First-principles data

Formula, Symmetry, System, lab value, Theory, Remark, Result
Ba2LaRuO6, R-3, "Y substituting for Ba, 1 in 6", -, r2SCAN+D3(BJ), not the ground state, computed widest DOS gap near the Fermi level E_F 1.440 eV; computed energy gap between occupied and unoccupied states 0.000 eV
AlN₈ScY₆, #166, "V(Y)[0] (site 1 of 3), 48-atom cell", -, B3LYP, "doubtful: the moment doesn't fit the electron count, so bands are partly filled on this k-mesh", computed widest DOS gap near the Fermi level E_F 1.364 eV; computed energy gap between occupied and unoccupied states 0.000 eV; total magnetization of the cell 2.5 μ_B; largest local magnetic moment (spin contribution) 0.429 μ_B
O₆SbScZn₂, #146, "V(Zn)[0] (site 2 of 2), 40-atom cell", -, PBEsol, -, computed widest DOS gap near the Fermi level E_F 2.695 eV; computed energy gap between occupied and unoccupied states 0.000 eV
α-CuI₂O₆, -, "Au(Cu), 1 in 4", -, HISS, doubtful, computed widest DOS gap near the Fermi level E_F 3.101 eV
BiLaO₆Sc₂, #25, -, -, HSE06, -, computed widest DOS gap near the Fermi level E_F 4.384 eV; computed energy gap between occupied and unoccupied states 4.384 eV
SrCaSiO4, P21/m, "Sb substituting for Si, 1 in 4", -, GW (G0W0 from r2SCAN), doubtful, computed widest DOS gap near the Fermi level E_F 2.876 eV
SnS2, R-3m, "Ag substituting for Sn (site 1 of 2), 1 in 12", "undoped SnS2 (hexagonal, P-3m1): band gap 2.3 eV", HISS, -, computed widest DOS gap near the Fermi level E_F 0.624 eV; computed energy gap between occupied and unoccupied states 0.000 eV
BiBr₆InK₂, #146, "As(Bi), 1 in 4", -, evGW0@PBEsol, -, computed widest DOS gap near the Fermi level E_F 2.635 eV; computed energy gap between occupied and unoccupied states 2.635 eV
Br₆Cs₂HgPd, #139, -, -, WC, -, computed widest DOS gap near the Fermi level E_F 0.941 eV; computed energy gap between occupied and unoccupied states 0.941 eV
tetragonal OPd, #131, "V(O)[0], 32-atom cell", "undoped OPd (P42/mmc): optical gap 0.8 eV (298 K, Kramers-Kronig analysis)", HSE03, -, computed widest DOS gap near the Fermi level E_F 1.007 eV; computed energy gap between occupied and unoccupied states 1.007 eV
stannite-type CdCu₂SnTe₄, -, -, -, M06-HF, doubtful, computed widest DOS gap near the Fermi level E_F 5.478 eV
Mo₂S₅TeW, -, "V(S)[0] (site 2 of 5) in a sheet, 27-atom cell", -, HISS, -, computed widest DOS gap near the Fermi level E_F 1.531 eV; computed energy gap between occupied and unoccupied states 1.531 eV